Computed values

Formula  Space group  Case  Method  Lattice strain Δd/d0 of the (0001) planes [%]
InZr2N MAX phase  -  -0.8% biaxial strain in the (0001) plane  DFT (r2SCAN)  0.669
Pd2AuTe6  P-31m  -1.2% biaxial strain in the (0001) plane  DFT (r2SCAN)  1.418
MnK2GeF6  R-3, rhombohedral  -2% biaxial strain in the (0001) plane  hybrid DFT (HSE06)  2.510
Ni2Co4Ir  R3m, rhombohedral  -1% biaxial strain in the (0001) plane  DFT (r2SCAN)  0.599
InAgSeTe  R3m, rhombohedral  +2.4% biaxial strain in the (0001) plane  DFT (r2SCAN)  -2.151
Ni5Mn  P-62m, hexagonal  -2.25% biaxial strain in the (0001) plane  DFT-PBEsol  1.347
CdZn3O4  R-3m  +2% biaxial strain in the (0001) plane  DFT (r2SCAN)  -1.672
ZnCuPdLa  R3m, rhombohedral  -0.5% biaxial strain in the (0001) plane  DFT (r2SCAN)  0.540
Zn4HgS2Te3  R3m, rhombohedral  -1% biaxial strain in the (0001) plane  DFT (r2SCAN)  0.642
Al3Ga5TeSe7  P3m1, trigonal  -2.25% biaxial strain in the (0001) plane  HSE06+D3  1.571
Zr4NbCN4  R3m  +3.6% biaxial strain in the (0001) plane  DFT (r2SCAN)  -2.506
Fe6GaGe  P-6m2  -1% biaxial strain in the (0001) plane  DFT (r2SCAN)  0.509
Mg5Hg3S7Se  P3m1, trigonal  -2% biaxial strain in the (0001) plane  DFT (r2SCAN)  1.848
GdOH  R-3m, rhombohedral  +3% biaxial strain in the (0001) plane  DFT-PBEsol  -2.050
Cs2ReF6  P-3m1  +1.5% biaxial strain in the (0001) plane  DFT (r2SCAN)  -1.551
VTiN2  R-3m, rhombohedral  -0.75% biaxial strain in the (0001) plane  DFT (r2SCAN)  0.601
TaSnTiS6  R3, rhombohedral  +0.8% biaxial strain in the (0001) plane  r2SCAN+D3(BJ)  -0.433
MnSe  P-3m1  -2% biaxial strain in the (0001) plane  r2SCAN+rVV10  2.154
Ni5Pr  P6/mmm, hexagonal  +2.4% biaxial strain in the (0001) plane  DFT-PBEsol  -1.389
Sr3Cu2Zn2As4  P-3m1  +1.2% biaxial strain in the (0001) plane  DFT (r2SCAN)  -0.701
Ti4InPbN2  P-6m2  -1.2% biaxial strain in the (0001) plane  DFT (r2SCAN)  0.881
Zr3HfSTe7  P3m1, trigonal  +1.6% biaxial strain in the (0001) plane  r2SCAN+D3(BJ)  -0.865
UHg2  P6/mmm  +2.4% biaxial strain in the (0001) plane  DFT-PBEsol  -1.624
36H-carborundum  P3m1, trigonal  -0.75% biaxial strain in the (0001) plane  hybrid DFT (HSE06)  0.154
dhcp aluminium  -  +1.5% biaxial strain in the (0001) plane  DFT (r2SCAN)  -1.006
Ga3In2As2Sb3  R3m, rhombohedral  -0.8% biaxial strain in the (0001) plane  DFT (r2SCAN)  0.398
Ba4ZrTaRu2O12  R-3m  -1% biaxial strain in the (0001) plane  DFT (r2SCAN)  0.721
In2Au3PdCa2  P3m1, trigonal  +1% biaxial strain in the (0001) plane  DFT (r2SCAN)  -0.908
RhV3Hf2  R-3m, rhombohedral  +1% biaxial strain in the (0001) plane  DFT (r2SCAN)  -0.993
wurtzite germanium carbide  -  -0.75% biaxial strain in the (0001) plane  DFT-PBEsol  0.157
Hg4Cd2S3Se3  P3m1, trigonal  +2.4% biaxial strain in the (0001) plane  DFT (r2SCAN)  -2.138
Ge4SiC  P3m1, trigonal  -3% biaxial strain in the (0001) plane  DFT (r2SCAN)  1.207